Computed values

Si–H bond-breaking reaction of Si(OSiH3)(SiH3)2–H, a cluster model for native SiO_x on Si, with HF2⁻(aq), 3 extra explicit H2O, [etchant] = 1 M, associative pathway / ωB97M-V/C-PCM//B3LYP-D4 (remark: this method missed its lab check; the change with temperature is unreliable; rough, as its top isn't a saddle) / per-bond log10 TST rate (rate in s⁻¹) for 1 M etchant at T = 80 °C: -2.2
the aqueous cleavage of the B-O bond of B(OH)2-OSi(OH)3 (a cluster model of borosilicate glass) by H3PO4, 3 further explicit waters, etchant at 1 mol/L, associative path / PBE0-D3(BJ)/SMD//B3LYP-D4 (remark: this method missed its lab check; the change with temperature is unreliable) / per-bond log10 TST rate (rate in s⁻¹) for 1 M etchant at T = 80 °C: 4.3 / per-bond log10 TST rate (rate in s⁻¹) for 1 M etchant at T = 160 °C: 3.8